First-principles data

Calculations on the gas-phase reaction SnH3(OtBu) → SnH2 + tBuOH with PBE0-D3(BJ) (remark: not checked against measurements) yield a ΔH‡ (298 K), one step of 183.7 kJ/mol and an entropy of activation at 298 K and 1 bar (one step) of -1 J/(mol K).
Calculations on defective CaTiO<sub>3</sub> in the perovskite structure with 1 O vacancy and 1 Ti-site Ca per 8 f.u. (relaxed to zero stress, lowest-energy configuration sampled, SG P1) with r2SCAN+rVV10 (remark: not checked against measurements) yield a Ti-site ECoN of 5.4, a maximum displacement d<sub>max</sub> of Ti from its ideal site of 0.25 Å and a maximum displacement d<sub>max</sub> of O from its ideal site of 0.76 Å.